First-principles data

Formula  Space group  Theory  Remark  Result
Cd3S2Se  R3m  MACE-MPA-0 (machine-learned potential)  -  volume per atom 28 A^3/atom
NbZrTa2Ge2  I4mm  WC  doubtful: it includes the strain energy of another functional's geometry  ΔHf -0.5 eV/atom